Simulation summary

rev-vdW-DF2 on r²SCAN+rVV10 geometries gives one CO molecule in amorphous SiBCN with 8% H (modelled as Si28B24N54C8H10) (at one cell's lowest site, centred 3.12 Å from the nearest atom of the undisturbed glass, closest contact C to H 2.69 Å) (remark: not checked against measurements; the glass is a bond-switching model; for the intact gas, which may also react with the glass) an incorporation energy E_inc (free-gas reference, negative means bound) of -0.40 eV.